Calculated properties

At the r2SCAN+rVV10 level, the reaction Hf(NMe2)4 → Hf(NMe2)3* + NMe2* (Hf(NMe2)4 = tetrakis(dimethylamido)hafnium) at a full inhibitor layer of thiophene (bound by thiophene → C4H4S*; 2.7 per nm²) on W (110), bare (1.48 nm² of surface per supercell) shows a r‡(Hf–N) for the reacting atoms of 3.07 Å and a r‡(N–W) for the reacting atoms of 2.11 Å. At the r2SCAN+rVV10 level, the reaction Hf(NMe2)4 → Hf(NMe2)3* + NMe2* (Hf(NMe2)4 = tetrakis(dimethylamido)hafnium) at a full inhibitor layer of thiophene (bound by thiophene → C4H3S* + ½ H2; 4.7 per nm²), less one molecule per cell, on bare Cu(111) (1.48 nm² cell) (remark: a surface atom is drawn up, over an unknown barrier; an unconfirmed saddle; the inhibitors move aside, over an unknown barrier) shows a r‡(Hf–N) for the reacting atoms of 3.12 Å, a r‡(Hf–Cu) for the reacting atoms of 2.79 Å and a r‡(N–Cu) for the reacting atoms of 1.95 Å.